| compound | symmetry | case | functional | result |
|---|---|---|---|---|
| Ge1 Li2 Pb1 S4 | I4̄2m, #121 | - | DFT (r2SCAN) | r2SCAN electronic dielectric constant 6.70 |
| LaPb7 | Fm-3m | (111) surface, slab: large | RPBE | E_ad of H using RPBE 0.50 eV; energy of adsorption of CO (GGA-RPBE) -0.47 eV; difference in adsorption energy (H minus CO) calculated with the RPBE functional 0.97 eV |